Simulation summary

Compound	Space group	System	Functional	Remark	Result
CC(O)CO* fragmentation step giving CCO* + CO* on an Mo(111) slab	-	-	harmonic transition-state theory on r2SCAN+rVV10//rev-vdW-DF2	the same calculation in rev-vdW-DF2 missed its lab check on barriers	log10 of the rate constant of the forward reaction in s⁻¹ at 200 °C 7.2; log10 of the rate constant of the forward reaction in s⁻¹ at 300 °C 8.3; log10 of the rate constant of the forward reaction in s⁻¹ at 400 °C 9.1; 300 °C reverse rate constant per site at unit coverages, log10(k/s⁻¹) 1.5
o-HfO$_2$	Pca2$_1$, No. 29	Cu interstitial defect	HSE06	a lower state may be missing; the carriers may be the host's own; this method missed its lab check on levels	E$_{ZPL}$ (electron capture, initial charge +2) 4.01 eV; d$_{FC}$ (electron capture, initial charge state +2) 1.29 eV; avg. phonon energy (e⁻ capture at q = +2) 68 meV; lower limit on the Huang–Rhys factor for electron capture by a center of charge +2 19.1; classical electron capture barrier for charge state +2 1.43 eV; PL band maximum ħω_max for radiative capture of a CBM electron in charge state +2 2.72 eV
α-Al$_2$O$_3$	-	P-on-Al substitution, net spin 0 μB at charge -2 and 1 μB at charge -3	DD-r2SCAN	a lower electronic state was found; one charge is never the lowest (negative U); such values missed their lab check	free-to-bound emission linewidth at 0 K (hole capture in charge state -3) 0.76 eV
4-atom Ta cluster on the Cu(111) surface	-	lowest form found, unreacted with the surface	r2SCAN+rVV10	this method missed its lab check	per-atom dissociation energy of the supported cluster into isolated adatoms 2.09 eV; energy per atom relative to the bulk metal 2.13 eV; E$_b$ = (E$_{slab}$ + n E$_{atom}$ − E$_{cluster}$/slab)/n 6.17 eV; fragmentation energy, N → 2 + 2 atoms, both fragments adsorbed 3.75 eV
Ir	Fm-3m, No. 225	in shear on (111) along [1-10], other stresses relaxed	RPBE	the same calculation in r2SCAN missed its lab check; in r2SCAN an instability sets in before the peak	ideal shear strength (first maximum of the true stress) 19.9 GPa
Cl occupying the oxygen site in a-InGaZnO$_4$ cooled from the melt at 3 K/ps	-	at an O site originally bonded to Zn at 1.98 Å, In at 2.15 Å, In at 2.17 Å, In at 2.19 Å, Fermi level at the conduction band minimum, against ½Cl2 and ½O2	HISS	a learned potential made the glass; not checked against measurements; one site in one model	ΔE$_f$ (charge +1) 2.49 eV
Si(100)(2×1)-Cl, one Cl atop each dimer atom	-	etch step Cl2(g) → Cl (held as an anion, near the surface but with no covalent bond to it) + Cl (on the site's own Si and its neighbour Si), with the surface's Si-Si parted (the first reaction of Cl2 near the Si-Si back bond of (*Si)2(*SiCl)SiCl), 1.18 nm² cell	transition-state theory on HSE06-D3(BJ)//r2SCAN+rVV10	r2SCAN+rVV10 missed its lab check on barriers; another bond may react more easily	log10 of the gas-surface reaction rate per open site in s⁻¹ at 1 Torr and 25 °C, gas phase as the initial state -8.3; log10 of the gas-surface reaction rate per open site in s⁻¹ at 1 Torr and 250 °C, gas phase as the initial state -3.7; log10 of the gas-surface reaction rate per open site in s⁻¹ at 1 Torr and 600 °C, gas phase as the initial state -1.1; log10 of the unimolecular rate constant in s⁻¹ at 25 °C, adsorbed state to transition state -1.7; log10 of the unimolecular rate constant in s⁻¹ at 250 °C, adsorbed state to transition state 4.0
gaseous octamethylcyclotetrasiloxane (OMCTS)	-	Si atom (bonded to 2 O and 2 C; one of 4 alike), isolated molecule	r2SCAN+rVV10	-	d(Si–O) 1.64 Å; d(Si–C) 1.85 Å